DFT results

compound; symmetry; case; theory; remark; result
Ag15Cd4O20; R3, #146; -; r2SCAN meta-GGA; -; "elastic shear modulus 18 GPa; Young's modulus (Y) 52 GPa"
TlCu5S3; Cmcm, #63; element: Cu, temperature: 600, vacancies: 0; PET-MAD corrected by r2SCAN, by classical dynamics; -; "logarithm of the copper tracer diffusion coefficient D* (or its upper limit) in the pristine crystal at 600 K -5.26 log₁₀ of cm²/s; Arrhenius activation energy of copper diffusivity in the pristine bulk crystal from MD simulations using a DFT-corrected machine-learning potential 0.20 eV"
MgSnO3; P-31c; -; r2SCAN meta-GGA; -; "mass density 5.55 g/cm3; signed distance to the hull of all other phases (positive above) 103 meV atom⁻¹; cohesive energy per atom 4.91 eV per atom"
Li4MgZr3N6; P3, #143; -; r2SCAN meta-GGA; -; "mass density 4.41 g/cm3; cohesive energy per atom 5.16 eV per atom"
TaVHgC; P-3m1; -; r2SCAN meta-GGA; -; "maximum magnetic moment on an individual atom 0.65 μ_B; saturation magnetisation μ_0M_s 0.00 T; absolute spin polarisation at the Fermi level 0.00 %; energy change from FM to the most stable non-FM ordering -6 meV per magnetic atom"
V3WRe3Os2Al; I4/mmm, #139; (1 0 0)-oriented surface; r2SCAN meta-GGA; -; work function φ 4.95 eV
AgFe2SnSe6; P-1, #2; -; GGA-PBEsol; -; "mass density 7.38 g/cm3; electronic density of states at the Fermi level N(E_F) 0.37 per eV per atom"
K3CuO2; P41212, #92; -; the study of doping limits (r2SCAN, against HSE06's band edges); -; "VBM-referenced Fermi energy at the hole-doping limit -0.24 eV; n-type Fermi-level pinning position below the conduction band edge 0.60 eV"
In3Te2Se; I4/mmm; neutral In vacancy, In-rich; r2SCAN+rVV10; -; formation energy E_f -0.02 eV
Pr6OsBr10; P-1; -; r2SCAN+rVV10; "4f moments left out; the magnetic order is undecided"; "maximum magnetic moment on an individual atom 0.11 μ_B; saturation magnetisation μ_0M_s 0.04 T"
CaMg(AsO4)(OH); P212121; -; r2SCAN meta-GGA; -; "elastic shear modulus 57 GPa; Young's modulus (Y) 142 GPa"
V2Ag6C; P-3m1, #164; -; r2SCAN meta-GGA; -; formation energy per atom -0.12 eV per atom
HfFeAs; Pnma; (101) surface; r2SCAN meta-GGA; -; work function φ 3.64 eV
HfGeO4; P21/c, #14; -; r2SCAN meta-GGA; -; magnetization M 0.00 μB per atom
C-type AlP3O9; -; -; r2SCAN meta-GGA; -; "elastic shear modulus 65 GPa; Young's modulus (Y) 149 GPa"
TmV17B36; P6/mmm; (0001) surface; GGA-PBEsol; -; work function φ 3.44 eV
Ca2La2Mn2O9; P321, #150; -; HSE06 hybrid DFT; -; computed E_gap 4.18 eV
IrSbTe; P213, #198; (1 0 0)-oriented surface; r2SCAN+rVV10; -; IP 5.03 eV
Gd8Ta7ReO32; C2, #5; -; r2SCAN meta-GGA; -; computed E_gap 1.17 eV
La32Sb31; Pm-3m, #221; no spin; r2SCAN meta-GGA; -; V/N 35.8 A^3/atom
Hf; Imm2; -; r2SCAN meta-GGA; -; formation energy per atom 0.12 eV per atom
CdBe3Se4; Pna21, #33; -; r2SCAN+rVV10; -; "mass density 4.88 g/cm3; signed distance to the hull of all other phases (positive above) 29 meV atom⁻¹; cohesive energy per atom 3.83 eV per atom"
CuMg4O5; C2/m, #12; -; r2SCAN+U; -; computed smallest direct gap 1.68 eV
Hf3NiSb7; Pnma, #62; compare: mixture; BEEF-vdW; -; "energy of formation ΔE_f at the BEEF-vdW level -0.321 eV per atom; standard deviation σ_BEEF of the formation energy E_f 0.211 eV per atom; ensemble spread of the energy of decomposition into competing phases 64 meV atom⁻¹; fraction of the ensemble in which it is lower in energy than the mixture of competing phases 35 %"